Simulation summary

Formula; Space group; Case; Theory; Theoretical bandgap energy [eV]
monoclinic TiRh2Co; C2/m; -; BLYP; 0.0
Ca2PdAu; -; film, in (010) orientation,, about 9 Å thick (on the ordered crystal's own axes), with Cu for the outermost Au; HSE; 0.0
orthorhombic Pb2SnS3; Immm; (001) face, 18.6 Å film; GGA-PBEsol; 0.0
monoclinic In4GaAs4Sb; Cm; (010) face, 4.3 Å film; HSE; 2.1